Simulation summary

Formula; System; Functional; Remark; Maximum height of the film's O atoms above its outermost cation plane [Å]
w-AlN(0001) capacitor (Pt(111) electrodes, shorted, V = 0); 8 cation planes thick, fcc Pt strained to fit the film, abrupt single-domain model, with 1/3 N removed and 1/3 O added for each outermost cation at its top interface, polarized toward the top interface, at the interface that the polarization points toward; r2SCAN+rVV10; "not checked against measurements; an electrode reconstructed"; -0.80